Computed values

Task: estimate the r²SCAN result for the Sc-Ti-Nb compound Sc3Ti5Nb8 [#221].
Answer: formation energy per atom 0.21 eV/atom

Task: estimate the r²SCAN result for KSiON [#29].
Answer: net magnetic moment μ 0.00 μB per atom

Task: estimate the r²SCAN result for PdBe2 [Fm-3m].
Answer: formation energy per atom 0.04 eV/atom

Q: What does r2SCAN+rVV10 give for Hg2AlBr4 [P-1]?
A: The magnitude of the lattice energy is 320.9 kJ/mol.

Q: What does r2SCAN+rVV10 give for CsPO3 [Pbcm]?
A: The volume per atom is 20.3 Å³ per atom.

Q: What does r²SCAN give for the titanium technetium silicide Ti4TcSi3 [#140]?
A: The E_hull (compound itself excluded from the hull) is 5 meV per atom and the D(E_F) is 0.42 per eV per atom.

Q: What does r2SCAN+rVV10 give for RbGd3N2F4 [#164]?
A: The formation energy per atom is -3.00 eV/atom.

Task: estimate the r²SCAN result for HfIrPt2 [Cmcm].
Answer: formation energy per atom -1.01 eV/atom

Q: What does r2SCAN+rVV10 give for NaLiBe2N2 [P2/c]?
A: The formation energy per atom is -0.17 eV/atom.

Task: estimate the PBEsol+DMFT at 600 K, paramagnetic result for the lead technetium oxide PbTcO4 [#88] (double counting: following, kelvin: 600).
Answer: paramagnetic DMFT band gap 0.0 eV, DMFT mass enhancement 1.8, Sommerfeld coefficient γ per formula unit from DMFT 17.3 mJ/(mol K²), maximum persistent local magnetic moment along one axis in the paramagnetic state (DMFT) 0.6 Bohr magnetons and largest DMFT instantaneous on-site magnetic moment (z component) 1.74 Bohr magnetons

Q: What does PBE give for La2MnAlO6 [I4/m]?
A: The formation energy per atom is -2.90 eV/atom.

Task: estimate the DD-r2SCANH with spin-orbit coupling result for Li2TaSbO6 [R3].
Answer: calculated energy band gap 5.93 eV